1. Pb4SnSe2Te3 (Cm), neutral Pb vacancy (site 1 of 4), 30-atom cell: SCAN0 (remark: doubtful) computed widest gap near the Fermi level 1.151 eV